Computed values

compound & symmetry & case & method & remark & result & experiment \\
\hline
InAl5As3P3 & P3m1 & at 6 GPa & HSE & - & volume 21.0 Å^3/atom & - \\
Al$_2$TeO$_6$ & P$\bar{3}$1m, #162 & under biaxial strain of -1.5% in the (11$\bar{2}$0) plane & GGA-PBEsol & - & volume 9.2 Å^3/atom & - \\
TaAl$_2$ & P6$_4$22, #181 & - & WC & - & D(E) averaged from about 0.2 eV below to about 0.2 eV above E$_F$ 0.678 states/eV per atom & - \\
LaC2 & C2/c & - & GGA-PBEsol & - & average distance from the La site to its 10 nearest neighbors 2.805 Å & - \\
Ti$_2$Co$_4$IrPt & P4/mmm, #123 & - & r2SCAN+rVV10 & - & D(E) averaged from about 0.2 eV below to about 0.2 eV above E$_F$ 0.853 states/eV per atom & - \\
B$_2$PAs & Cm, #8 & - & PBEsol0 & - & computed lowest direct bandgap 2.746 eV & - \\
Ba$_4$CuAuSb$_2$ & P4/mmm, #123 & using the Ba$_4$CuAuAs$_2$ cell parameters & BEEF-vdW & - & directional harmonic mean hole mass ⟨1/m$_h$*⟩⁻¹ 0.147 mₑ & - \\
brownmillerite Sr$_2$Fe$_2$O$_5$ & Pbcm, #57 & +0.8% uniaxial strain parallel to [010] & HSE & - & largest local magnetic moment (spin contribution) 4.147 μ_B & unstrained Sr2Fe2O5 (Pnma): ordered moment 4.5 μB (for Fe, 77 K) \\
MoZrVS$_6$ & P3m1, #156 & - & rev-vdW-DF2 & - & computed energy gap 0.00 eV & - \\
SrO$_2$ & Pnma, #62 & - & rMS-RPBEl & doubtful: the k-points may have missed a band edge, or a crossing of bands & average electron effective mass 1.15 mₑ & - \\
K2TaNbO6 & Cm & +2% uniaxial strain along [001], other dimensions held & GGA-PBEsol & - & computed energy gap 2.05 eV & unstrained KTa0.5Nb0.5O3 (alloy): band gap 3.6 eV \\
LaRu$_{12}$ & I4/mmm, #139 & - & SOGGA & - & computed energy gap 0.00 eV & - \\